DFT results

Q: What does r²SCAN+rVV10 give for Co$_{2}$BPSe$_{6}$ (P$\bar{3}$1m, No. 162)?
A: The theoretical band gap is 0.0 eV.

Task: estimate the r²SCAN+rVV10 result for LaBiO2 (Cmcm).
Answer: density 7.62 g/cm³, energy above competing phases 112 meV/atom, cohesive energy 5.64 eV/atom and states at Fermi level 0.33 per eV per atom

Task: estimate the r²SCAN result for TiMoC$_{2}$ (P6$_{3}$/mmc, No. 194).
Answer: density 6.91 g/cm³, energy above competing phases -5 meV/atom, cohesive energy 7.01 eV/atom and states at Fermi level 0.08 per eV per atom

Task: estimate the r²SCAN result for Mn3NiH (P-4m2).
Answer: magnetic moment 0.0 μB per atom